Q: What does DFT-HSE06 give for Sr2CaMoO6 [No. 12]?
A: The avg. NN distance at the Sr site (12 neighbors) is 2.923 Å.